At the r2SCAN+rVV10 level, a Si dangling bond (backed by two Si and one O) near the interface of SiO2 on Si(001) (1.2 Å into the Si from interface 1, total charge 0, reaction: Si• + HCl → Si-Cl + H) (remark: one path at one site in one model; the released atom ends up bonded, not free; an end point may not be fully relaxed; the path dips below its end; not checked against measurements) shows an energy of the final state relative to the neutral dangling bond alone and HCl in the gas of -0.89 eV.